Calculated properties

CuIn2SnO6 (P-6m2), at 20 GPa by DFT (PBEsol) => density of states within about 0.2 eV of the Fermi level 0.260 states/eV per atom, spin polarisation near the Fermi level 63.24 %, largest spin moment on one atom 0.480 μB
MoVS3Se (#156) by DFT (r2SCAN) => density of states within about 0.2 eV of the Fermi level 0.179 states/eV per atom, spin polarisation near the Fermi level -60.51 %, largest spin moment on one atom 0.915 μB
TaWMoRu (#216), +1% equibiaxial strain in (001) by DFT (PBE) => density of states within about 0.2 eV of the Fermi level 0.804 states/eV per atom, mean Fermi velocity 3.739 10⁵ m/s, energy relative to the unstrained cell 4.547 meV/atom, mean in-plane stress, positive in tension 4.462 GPa
LiPt7 (#225) by MS2 => density of states within about 0.2 eV of the Fermi level 1.054 states/eV per atom
TiVCo2 (#25), -1.2% equibiaxial strain in (001) by DFT (LDA) => density of states within about 0.2 eV of the Fermi level 1.175 states/eV per atom, mean Fermi velocity 2.400 10⁵ m/s
HfZrCrN3 (#44), under 4 GPa pressure by DFT (PBEsol) (remark: doubtful) => density of states within about 0.2 eV of the Fermi level 0.416 states/eV per atom
InGaNAs (#156) by DFT (r2SCAN) => density of states within about 0.2 eV of the Fermi level 0.092 states/eV per atom
PbSi3CGe3 (#160), under 3 GPa pressure by GFN1-xTB (tight binding) => density of states within about 0.2 eV of the Fermi level 0.220 states/eV per atom
Ni4AuCuSn2 (#166) by DFT (r2SCAN) => density of states within about 0.2 eV of the Fermi level 0.510 states/eV per atom
D022 TiAl3 (#139), under 6 GPa pressure by DFT (PBEsol) => density of states within about 0.2 eV of the Fermi level 0.414 states/eV per atom, mean Fermi velocity 4.733 10⁵ m/s, Drude plasma energy (mean over directions) 4.340 eV, Drude plasma energy (in the basal plane) 4.459 eV, Drude plasma energy (along c) 4.090 eV, resistivity times mean free path, ρλ (mean over directions) 14.01 10⁻¹⁶ Ω m²
ZrSnSe4, 2D sheet, strained +2.4% along both in-plane axes by DFT (PBEsol) => density of states within about 0.2 eV of the Fermi level 0.215 states/eV per atom, energy relative to the unstrained cell 9.821 meV/atom, mean in-plane stress, positive in tension 1.522 N/m
TaWSe4 (P-6m2) by LAK => density of states within about 0.2 eV of the Fermi level 0.389 states/eV per atom
AuGaSeTe (#160), +1% equibiaxial strain in (0001), other strain components zero by vdW-DF-cx => density of states within about 0.2 eV of the Fermi level 0.192 states/eV per atom, mean Fermi velocity 3.749 10⁵ m/s
Ba2TiRuO6 (P4/mmm) by DFT (LDA) => density of states within about 0.2 eV of the Fermi level 0.401 states/eV per atom, largest spin moment on one atom 0.000 μB
CoCuSbAs (#156) by DFT (PBEsol) => density of states within about 0.2 eV of the Fermi level 0.656 states/eV per atom, mean Fermi velocity 4.557 10⁵ m/s
NbW2Mo3 (#35), +3% equibiaxial strain in (010), other strain components zero by revPBE => density of states within about 0.2 eV of the Fermi level 0.536 states/eV per atom
LaY (#187), under 4 GPa pressure by DFT (PBE) => density of states within about 0.2 eV of the Fermi level 1.660 states/eV per atom
HfTiSe2Te2, sheet, on the lattice of HfZrSe2Te2 by DFT (PBEsol) (remark: doubtful) => density of states within about 0.2 eV of the Fermi level 0.244 states/eV per atom
Sr2NbWO6 (P4/m) by DFT (r2SCAN) => density of states within about 0.2 eV of the Fermi level 0.242 states/eV per atom
Ag3In3GaSb (#6) by LAK => density of states within about 0.2 eV of the Fermi level 0.316 states/eV per atom
InAlPSb (#160), in the unit cell of InAlAsSb by r2SCAN+rVV10 => density of states within about 0.2 eV of the Fermi level 0.445 states/eV per atom
hcp Cd (#194) by r2SCAN+D3(BJ) => density of states within about 0.2 eV of the Fermi level 0.204 states/eV per atom, mean Fermi velocity 15.03 10⁵ m/s
NaLiV2Se4 (#10) by DFT (PBEsol) => density of states within about 0.2 eV of the Fermi level 0.989 states/eV per atom, spin polarisation near the Fermi level 99.56 %, largest spin moment on one atom 1.857 μB
Pb5C4Ge (#160) by DFT (PBEsol) => density of states within about 0.2 eV of the Fermi level 0.180 states/eV per atom
BaCoFeAs2 (#119), +2% equibiaxial strain in (001) by DFT (PBEsol) => density of states within about 0.2 eV of the Fermi level 0.604 states/eV per atom, energy relative to the unstrained cell 6.887 meV/atom, mean in-plane stress, positive in tension 2.940 GPa
WAsI (#187), under 1 GPa pressure by revPBE => density of states within about 0.2 eV of the Fermi level 0.740 states/eV per atom
Fe2CoMnB2 (#42) by DFT (LDA) => density of states within about 0.2 eV of the Fermi level 0.985 states/eV per atom, spin polarisation near the Fermi level 33.96 %, largest spin moment on one atom 1.353 μB
L12 Ag3In by rSCAN (remark: doubtful) => density of states within about 0.2 eV of the Fermi level 0.281 states/eV per atom
Au3Ag2Sn (#12), +1.2% equibiaxial strain in (001) by DFT (LDA) => density of states within about 0.2 eV of the Fermi level 0.247 states/eV per atom, mean in-plane stress, positive in tension 2.542 GPa
AgCo2Al3 (P2/m) by DFT (r2SCAN) => density of states within about 0.2 eV of the Fermi level 0.508 states/eV per atom
VTi2GeSi5 (#107) by PW91 => density of states within about 0.2 eV of the Fermi level 0.689 states/eV per atom
ScRuP (#189) by DFT (LDA) => density of states within about 0.2 eV of the Fermi level 0.334 states/eV per atom